- Ti4NbMoSi2 (space group Pm): r2SCAN meta-GGA mean atomic volume 15.4 Å^3/atom